Simulation summary

- SiO2 on Si(001) (model 2), Si atom (bonded to 1 H at 1.58 Å, 1 O at 1.63 Å and 2 Si at 2.34 to 2.37 Å; bonded to the added H; 2.4 Å into the Si from the interface) at interstitial H (charge +1; 1.9 Å into the Si from the interface) in a stack: PBEsol ΔSCF on HSE06 geometries (remark: atoms' shifts narrowly missed their lab check; one small model of the interface; the frozen core made Si's shifts 12% too large in test molecules) Si 2p CLS vs. the same atom with the defect absent 0.90 eV, initial-state Si 2p binding energy shift relative to the same atom in the defect-free structure 0.99 eV, final-state relaxation contribution to the Si 2p BE shift vs. the same atom with no defect -0.09 eV
- diamond cubic Si, As at a substitutional site next to Se at a substitutional site, charge +1, atom: Si with 3 Si at 2.33 to 2.35 Å and 1 Se at 2.39 Å, 2.4 Å from the defect: HSE06 ΔSCF on r2SCAN geometries (remark: such values missed their lab check; one k-point can split like atoms by about 0.3 eV; the frozen core may make Si's shifts 10 to 20% too large) Si 2p BE shift vs. pristine crystal 1.09 eV
- β-Si₃N₄ [P6₃/m], P incorporated on the Si sublattice next to an interstitial H atom, charge -2, atom: Si with 4 N at 1.74 to 1.81 Å and 1 P at 2.23 Å, 2.2 Å from the defect: r2SCAN ΔSCF (remark: such values missed their lab check; the frozen core may make Si's shifts 10 to 20% too large) Si 2p BE shift vs. pristine crystal -1.78 eV, initial-state contribution to the Si 2p core-level shift relative to the perfect crystal -1.47 eV, core-hole screening component of the silicon 2p XPS chemical shift vs. the defect-free crystal -0.31 eV
- 4H-SiC [P63mc], F on C's site next to a vacancy of C, 4H polytype, charge -1, on the C site with 4 Si at 1.89 Å, atom: Si with 2 C at 2.19 to 2.20 Å, 3 Si at 2.31 to 2.44 Å and 1 F at 2.58 Å, 1.0 Å from the defect: HSE06 ΔSCF on r2SCAN geometries (remark: such values missed their lab check; the frozen core may make Si's shifts 10 to 20% too large) Si 2p core-level shift relative to the same site in the perfect crystal -1.35 eV, Si 2p XPS chemical shift vs. the mean of all silicon sites in the defect-free crystal -1.33 eV
- SiO2 on Si0.75Ge0.25(001) strained to Si, Si atom (bonded to 4 O at 1.62 to 1.63 Å; 4.1 Å into the amorphous SiO2 from the interface) in a stack: HSE06 ΔSCF (remark: atoms' shifts narrowly missed their lab check; one small model of the interface; the alloy is an ordered stand-in; the frozen core made Si's shifts 12% too large in test molecules; includes this model's interface dipole) core-level shift (CLS) of Si 2p from its mean binding energy at interior sites of the Si₀.₇₅Ge₀.₂₅ 4.42 eV
- Hf0.5Zr0.5O2/SiO2 on Si(001), Si atom (bonded to 3 O at 1.62 to 1.67 Å and 1 Si at 2.51 Å; 1.4 Å from the defect's centre; 2.4 Å into the amorphous SiO2 from the Si/SiO2 interface at the channel's upper face) at an O vacancy (charge 0; 2.2 Å into the amorphous SiO2 from the Si/SiO2 interface at the channel's upper face) in a stack: PBEsol ΔSCF on HSE06 geometries (remark: atoms' shifts narrowly missed their lab check; one small model of the interface; the frozen core made Si's shifts 12% too large in test molecules) Si 2p CLS vs. the same atom with the defect absent -0.64 eV, initial-state Si 2p binding energy shift relative to the same atom in the defect-free structure -0.09 eV, final-state relaxation contribution to the Si 2p BE shift vs. the same atom with no defect -0.55 eV
- a-HfO₂-coated a-SiO₂, Si atom (bonded to 3 O at 1.60 to 1.65 Å and 1 Si at 2.58 Å; 1.4 Å from the defect's centre; 3.3 Å into the amorphous SiO2 from the interface) at an O vacancy (charge 0; 3.1 Å into the amorphous SiO2 from the interface) in a stack: r2SCAN ΔSCF on HSE06 geometries (remark: atoms' shifts narrowly missed their lab check; one small model of the interface; the frozen core made Si's shifts 12% too large in test molecules) Si 2p core-electron binding energy shift (ΔCEBE), zeroed at the interior average of the amorphous SiO₂ film without the defect -0.44 eV
- HfO₂/SiO₂ (IL)/Si(001), Si atom (bonded to 1 F at 1.60 Å, 1 O at 1.65 Å and 2 Si at 2.30 to 2.32 Å; bonded to the added F; 0.7 Å into the Si from the Si/SiO2 interface at the channel's upper face) at a Si dangling bond (backed by two Si and one O) with added F (charge 0; 0.2 Å into the Si from the Si/SiO2 interface at the channel's upper face) in a stack: PBEsol ΔSCF on HSE06 geometries (remark: atoms' shifts narrowly missed their lab check; one small model of the interface; the frozen core made Si's shifts 12% too large in test molecules) Si 2p binding energy minus its mean over interior atoms of the silicon without the defect 1.71 eV, Si 2p binding energy shift due to initial-state effects, relative to the line averaged over the silicon interior before the defect is introduced 0.96 eV, Si 2p BE shift due to core-hole screening, relative to the mean line inside the Si in the absence of the defect 0.75 eV